bare amorphous HfO2 surface, tetrakis(tert-butoxo)hafnium adsorbed, 1.19 nm² of surface per supercell by r2SCAN+rVV10 (remark: crowded by its periodic images; one patch of a glass that a learned potential made) => closest approach of the molecule's Hf to any surface O atom 1.96 Å, closest approach of the molecule's O to any surface Hf atom 2.18 Å, largest Hf-O bond stretch on adsorption 18 %, net Bader charge on the adsorbed molecule -0.03 e